Simulation summary

When a ferroelectric o-phase (Pca21) Hf0.5Zr0.5O2 (001) layer between two grounded Ti-terminated TiN (111) contacts (8 cation planes thick, ordered alloy, rock-salt TiN strained to fit the film, single domain, polarization counted from cubic fluorite, with Al in place of all the outermost cations and 1/2 O removed for each outermost cation at its top interface, polarized away from the top interface, planes counted from the interface that the polarization points away from) is calculated with r²SCAN+rVV10 (remark: not checked against measurements; the film became distorted at an interface), the density of states at the Fermi level in cation plane 7 is 0.044 per eV per cation and the density of states at the Fermi level in cation plane 8 is 0.30 per eV per cation.
When SiH3N(CH3)2 adsorbed on Si-terminated IrSi(011) (axes b < a < c) precovered with 5.1 F per nm² (1.57 nm² cell) is calculated with rev-vdW-DF2 (remark: this method missed its lab check on clean surfaces; it may split as it lands), the adsorption energy (negative if bound) is -1.16 eV.